Crystal & Space group & Case & Method & Result & expt. \\
\hline
F$_{6}$MgSn$_{2}$ & C2/c, No. 15 & - & a learned potential, Reuss's bound at 300 K, on a structure that the potential relaxed and DFT didn't & Reuss-averaged bulk modulus B$_{R}$ at 300 K (ML potential) 10.5 GPa & - \\
FeO$_{8}$Sn$_{6}$Zn & F$\bar{4}$3m, No. 216 & - & r2SCAN+rVV10 & calculated density 6.64 g cm⁻³; atomisation energy per atom 4.62 eV per atom & - \\
MnTi6TeO16 & Cmm2 & - & r2SCAN+U & atomic volume 10.8 Å3/atom & - \\
KTaF6 & P42/mcm & - & DD-r2SCANH with spin-orbit coupling & computed electronic band gap 12.57 eV & - \\
PrPt & Cmcm & - & r2SCAN meta-GGA & calculated density 11.35 g cm⁻³; energy above the convex hull of competing phases -89 meV/atom; DOS at E$_{F}$ 0.67 per eV per atom & - \\
BC$_{5}$Li$_{2}$ & P2/m, No. 10 & - & DFT (PBE) & ΔE$_{f}$ -0.13 eV per atom & - \\
CoK$_{2}$Te$_{2}$ & Ibam, No. 72 & - & r2SCAN+rVV10 & computed electronic band gap 1.41 eV & - \\
Ba$_{7}$Ir$_{6}$O$_{19}$ & C2/m, No. 12 & - & r2SCAN meta-GGA & net spin moment 0.00 μ_B/atom & - \\
Ba3InO3N & R3m & - & r2SCAN+rVV10 & ΔE$_{f}$ -1.89 eV per atom & - \\
B$_{2}$Mn$_{3}$O$_{6}$ & R3c, No. 161 & - & r2SCAN+U & calculated density 3.74 g cm⁻³; energy above the convex hull of competing phases 30 meV/atom & B2Mn3O6 (jimboite, Pnnm): density 3.98 g/cm³ \\
BaIn$_{4}$La & P6$_{3}$/mmc, No. 194 & spin polarization neglected & r2SCAN meta-GGA & atomic volume 32.7 Å3/atom & - \\
InSnPN4 & I-4 & - & r2SCAN meta-GGA & net spin moment 0.00 μ_B/atom & - \\